First-principles data

At the B3LYP-D4/C-PCM level, the second transition state in the aqueous cleavage of the Si-Si bond of SiH(GeH3)(SiH3)-SiH3 (a cluster model of SiGe) by HF2⁻ (3 further explicit waters, etchant at 1 mol/L, associative path; at this point: Si-Si breaks and 2 H transfers) shows a d(Si–Si) for the bond to the leaving group of 3.435 angstrom and an imaginary frequency (absolute value) of 1123 cm^-1.